First-principles data

Q: What does r2SCAN meta-GGA give for Ni2Si3 [P63/mmc]?
A: The modulus of elasticity in shear is 71 GPa and the tensile modulus is 187 GPa.

Q: What does r2SCAN meta-GGA give for L12 Cu$_{3}$Al [Pm-3m, #221]?
A: The modulus of elasticity in shear is 45 GPa.

Task: estimate the r2SCAN+U+rVV10 result for Cu$_{5}$CdSi$_{8}$O$_{20}$(OH)$_{4}$ [P-1, #2].
Answer: modulus of elasticity in shear 28 GPa and tensile modulus 75 GPa

Q: What does r2SCAN meta-GGA give for Nb$_{3}$Rh$_{2}$B$_{4}$ [Immm, #71]?
A: The modulus of elasticity in shear is 152 GPa and the tensile modulus is 384 GPa.

Task: estimate the r2SCAN meta-GGA result for Li$_{3}$Ag$_{2}$AuGa$_{4}$Al$_{2}$O$_{12}$ [Cmcm, #63].
Answer: modulus of elasticity in shear 68 GPa and tensile modulus 177 GPa

Q: What does r2SCAN meta-GGA give for WCoSi [Ama2, #40]?
A: The modulus of elasticity in shear is 186 GPa and the tensile modulus is 464 GPa.

Q: What does r2SCAN meta-GGA give for LiMgMn$_{2}$Te$_{4}$ [I-4, #82]?
A: The modulus of elasticity in shear is 4 GPa and the tensile modulus is 11 GPa.

Task: estimate the r2SCAN+rVV10 result for Sn$_{3}$O$_{4}$F$_{4}$ [C2/c, #15].
Answer: modulus of elasticity in shear 36 GPa and tensile modulus 88 GPa

Q: What does r2SCAN meta-GGA give for CsFO₅Ta₂ [No. 33]?
A: The modulus of elasticity in shear is 69 GPa and the tensile modulus is 168 GPa.

Task: estimate the r2SCAN meta-GGA result for Zr$_{5}$AsP$_{3}$ [Cm, #8].
Answer: modulus of elasticity in shear 53 GPa and tensile modulus 135 GPa

Q: What does r2SCAN meta-GGA give for AgPO3 [C2/c]?
A: The modulus of elasticity in shear is 10 GPa and the tensile modulus is 26 GPa.

Task: estimate the r2SCAN meta-GGA result for RbScO$_{2}$ [R-3m, #166].
Answer: modulus of elasticity in shear 65 GPa and tensile modulus 162 GPa

Task: estimate the r2SCAN meta-GGA result for La$_{7}$Cu$_{8}$RhO$_{16}$ [P-1, #2].
Answer: modulus of elasticity in shear 25 GPa and tensile modulus 69 GPa

Q: What does r2SCAN meta-GGA give for TiTaGeSi$_{3}$ [C2, #5]?
A: The modulus of elasticity in shear is 126 GPa and the tensile modulus is 300 GPa.

Task: estimate the r2SCAN meta-GGA result for Zr2GeSiTe2 [P-4m2].
Answer: modulus of elasticity in shear 35 GPa and tensile modulus 81 GPa

Q: What does r2SCAN meta-GGA give for RbSc$_{4}$Zr$_{3}$N$_{8}$ [P6$_{3}$/mmc, #194]?
A: The modulus of elasticity in shear is 114 GPa and the tensile modulus is 281 GPa.

Task: estimate the r2SCAN meta-GGA result for Ca$_{8}$Y$_{4}$Cu$_{3}$O$_{6}$N$_{6}$ [Immm, #71].
Answer: modulus of elasticity in shear 80 GPa and tensile modulus 197 GPa

Q: What does r2SCAN+rVV10 give for ordered GaTe$_{0.5}$Se$_{0.5}$ [R3m, #160]?
A: The modulus of elasticity in shear is 18 GPa and the tensile modulus is 44 GPa.

Task: estimate the r2SCAN+rVV10 result for AgZnGaSe$_{3}$ [Cm, #8].
Answer: modulus of elasticity in shear 21 GPa and tensile modulus 57 GPa

Q: What does r2SCAN meta-GGA give for NaTlCaLu$_{4}$O$_{8}$ [P2/c, #13]?
A: The modulus of elasticity in shear is 35 GPa and the tensile modulus is 91 GPa.

Task: estimate the r2SCAN+rVV10 result for Au3VTe4 [P-43m].
Answer: modulus of elasticity in shear 15 GPa and tensile modulus 39 GPa

Task: estimate the r2SCAN meta-GGA result for La$_{4}$CuAl$_{3}$O$_{12}$ [R-3c, #167].
Answer: modulus of elasticity in shear 88 GPa and tensile modulus 230 GPa

Task: estimate the r2SCAN meta-GGA result for Li$_{4}$NiSn$_{4}$O$_{12}$ [P2$_{1}$, #4].
Answer: modulus of elasticity in shear 64 GPa and tensile modulus 159 GPa

Q: What does r2SCAN meta-GGA give for Fe$_{3}$Pt [P4/mbm, #127]?
A: The modulus of elasticity in shear is 31 GPa and the tensile modulus is 89 GPa.